Computed values

1. Mo(110)-(2×1) with 0.5 ML of O in threefold hollow sites, surface Mo atom (bonded to O and 10 Mo, and to N of the adsorbate; 0.9 Å below the adsorbate-free surface's top heavy atom; one of 2 alike) beside intact adsorbed Hf(NMe2)4, coverage 0.89 per nm²: r2SCAN+rVV10 (remark: partly dissociated, with a bond stretched by over 18%; at best metastable, as a reacted form is lower) length of the Mo–O bond 2.22 Å, shortest Mo–Mo bond length 2.56 Å, d_max(Mo–Mo) 3.32 Å, Mo–N(ads) bond length 2.30 Å